DFT results

Q: What does r2SCAN-L give for the (110) surface of LiPdH [P4/mmm] (21.4 Å film)?
A: The WF is 3.3 eV.

Q: What does PBEsol give for a neutral P antisite on the Ga site (next to 2 P and 2 Sb) in rhombohedral Ga8P5Sb3 [R3] (32-atom cell, from the pure elements)?
A: The E_f is 1.4 eV.

Task: estimate the LDA result for Cr at the S position in rhombohedral gallium monosulfide (GaS) [R-3m] (25% Cr).
Answer: theoretical highest occupied to lowest unoccupied eigenvalue gap 0.000 eV

Task: estimate the r2SCAN result for Co at the Ir position in rhombohedral Ba6IrPt2 [R-3] (1 in 4).
Answer: near-Fermi-level density of states (DOS, window half-width ≈ 0.4 eV) 0.697 states/eV per atom